Computed values

PBE+D3 run on Ge2SSe3 (C2) finished: m_e* = 1.06 mₑ
DFT (PBEsol) run on theta-Al2O3 (C2/m) finished: m_e* = 0.38 mₑ
DFT (PBE) run on Ba3SrO2Cl4 (Cm) (remark: doubtful) finished: m_e* = 0.43 mₑ
GFN1-xTB (tight binding) run on GeN4Si2 (No. 11) finished: m_e* = 0.96 mₑ
revPBE run on YSc2InN4 (P4mm), at 2.5 GPa finished: m_e* = 0.28 mₑ
DFT (PBEsol) run on Ba2O6SnZr (No. 123) finished: m_e* = 0.31 mₑ
DFT-LDA run on Cd6Se5Te (No. 8), +1.6% biaxial strain parallel to (100) (remark: doubtful: the gap is so narrow that the bands may be inverted) finished: m_e* = 0.04 mₑ
DFT-LDA run on O8Si3Sn (No. 12), [100], [010] shear strain component = +1.5% finished: m_e* = 0.35 mₑ
DFT-LDA run on HfO2 (Pca21) finished: m_e* = 1.83 mₑ
PW91 run on LiS2Sb (No. 164) (remark: doubtful) finished: m_e* = 0.25 mₑ
DFT-LDA run on Mg2CdZn2O5 (R3m), -2% uniaxial strain along [11-20] finished: m_e* = 0.21 mₑ
MS2 run on Al2AsGaInP2Sb (No. 6), [001], [010] shear strain component = +2.25% finished: m_e* = 0.18 mₑ